First-principles data

crystal  symmetry  case  method  remark  result
Cs3Sr  Pm-3m  on the lattice of Rb3Sr  r2SCAN meta-GGA  -  mean nearest-neighbour distance 4.888 Å; avg. NN distance at the Cs site (12 neighbors) 4.888 Å
SnSi2  P3m1  -3.6% biaxial strain in the (0001) plane, other dimensions held  DFT (PBE)  -  mean nearest-neighbour distance 2.431 Å; shortest Si nearest-neighbour distance 2.342 Å; first-shell Si bond distance (max.) 2.590 Å
LiGaW2O8  P2/c  +3% shear strain between [001] and [010]  DFT (PBEsol)  -  mean nearest-neighbour distance 1.859 Å; shortest Ga nearest-neighbour distance 1.913 Å; first-shell Ga bond distance (max.) 2.127 Å
Au3Ge  Fm-3m  on the lattice of Au3Cd  r2SCAN meta-GGA  -  mean nearest-neighbour distance 2.872 Å; avg. NN distance at the Ge site (8 neighbors) 2.872 Å
Ag3Cu5O4  Cm  +3% biaxial strain in the (001) plane, other dimensions held  DFT (PBEsol)  -  mean nearest-neighbour distance 1.915 Å; shortest Ag nearest-neighbour distance 2.103 Å; first-shell Ag bond distance (max.) 2.206 Å
BaCaTi2O6  Fm-3m  on the lattice of BaSrTi2O6  DFT (PBE)  -  mean nearest-neighbour distance 2.160 Å; avg. NN distance at the Ca site (12 neighbors) 2.821 Å
Y3GaO6  Cmc2_1  +1% uniaxial strain along [001], other dimensions held  DFT (PBEsol)  -  mean nearest-neighbour distance 2.036 Å; shortest Ga nearest-neighbour distance 1.846 Å; first-shell Ga bond distance (max.) 1.879 Å
BaSrHf2O6  P4/mmm  +2% biaxial strain in the (001) plane, other dimensions held  DFT (PBE)  -  mean nearest-neighbour distance 2.273 Å; shortest Ba nearest-neighbour distance 3.004 Å; first-shell Ba bond distance (max.) 3.008 Å
MgHgBr4  P-4m2  on the lattice of MgHgCl4  PBE+D3(BJ)  -  mean nearest-neighbour distance 2.529 Å; avg. NN distance at the Br site (2 neighbors) 2.529 Å
Be3CS  P3m1  -3.6% biaxial strain in the (0001) plane, other dimensions held  PBE+D3(BJ)  -  mean nearest-neighbour distance 1.861 Å; shortest Be nearest-neighbour distance 1.815 Å
Pb3SeO6  Cmcm  on the lattice of Pb3SO6  r²SCAN+rVV10  -  mean nearest-neighbour distance 1.954 Å; avg. NN distance at the Se site (4 neighbors) 1.642 Å
LiCuO2  P3m1  +5.4% shear strain between [11-20] and [0001]  DFT (PBEsol)  doubtful: the cell may not be fully relaxed  mean nearest-neighbour distance 1.927 Å; shortest Cu nearest-neighbour distance 1.934 Å; first-shell Cu bond distance (max.) 2.062 Å